Calculations on a C atom (in C4H11O3Si; bonded to 2 H, O and C; one of 2 alike) of the adsorbed product of the step O-Si(OEt)3* + H2O → O-Si(OH)(OEt)2* + EtOH (earlier: Si(OEt)4 binds at O-H and loses OEt as EtOH) on α-cristobalite SiO2(101) with 4.9 single silanols per nm² (coverage 0.61 per nm²) with PBEsol ΔSCF on r²SCAN+rVV10 geometries (remark: not checked against measurements; the product may have lower forms) yield a core-level C 1s binding-energy shift (relative to C bonded to 2 H, O and C in gaseous Si(OEt)4) of 0.12 eV.